Simulation summary

formula	symmetry	theory	result
Sc2TeO6	P321	DFT (r2SCAN)	magnetization M 0.00 μB per atom
tetragonal Ba3TiS5(001)/cubic BaSnO3(100) interface	-	r2SCAN+rVV10	work of interfacial separation 1.15 J/m^2; shortest interatomic distance across the interface 2.35 Å; dipole potential step across the interface 0.808 eV
cubic NaCl(110) with a rhombohedral LaAlO3(10-14) overlayer, fit 2	-	r2SCAN+rVV10 with HSE06 band edges	barrier height for holes going from LaAlO3 to NaCl 0.348 eV; barrier height for electrons going from NaCl to LaAlO3 -1.09 eV
tetragonal Ca4Sb2O(001)/cubic Ge(100) interface, fit 2	-	r2SCAN+rVV10	work of interfacial separation 0.903 J/m^2; shortest interatomic distance across the interface 2.78 Å; dipole potential step across the interface -0.940 eV